Simulation summary

Compound	Symmetry	Method	Remark	net magnetic moment μ [μ_B/atom]
Mo15S19	P6_3/m, No. 176	r2SCAN	the magnetic order is undecided	0.03
Rb2NaBiF6	Fm-3m	r2SCAN	-	0.00